Calculated properties

| compound | case | method | shortest bond length Rh-Rh [Å] | longest bond length Rh-Rh [Å] | bond length Rh-C (to the adsorbate) [Å] |
|---|---|---|---|---|---|
| bare Rh(111) | surface Rh atom (bonded to 9 Rh, and to C of the adsorbate; 0.1 Å above the adsorbate-free surface's top heavy atom; one of 4 alike) beside intact adsorbed hexafluorobutadiene, coverage 1.01 per nm² | r2SCAN+rVV10 | 2.67 | 2.75 | 2.02 |